formula, symmetry, system, method, result, experiment
ZnBi2S4, -, two-dimensional crystal, WC, calculated smallest valence-to-conduction band gap at the same k-point 1.397 eV, -
B1 NbC, -, -, rSCAN, ΔEf -0.72 eV/atom, "formation enthalpy -140.6 kJ/mol (fcc, 298 K)"
hexagonal Na3Sb, -, -, DFT (PBEsol), calculated smallest valence-to-conduction band gap at the same k-point 0.439 eV, band gap 1.1 eV (α)
ordered In0.5Ga0.5N, "P3m1, No. 156", -, PBEsol+D3(BJ), frequency of the lowest Γ-point optical mode (negative values denote imaginary frequencies) 96.86 1/cm, -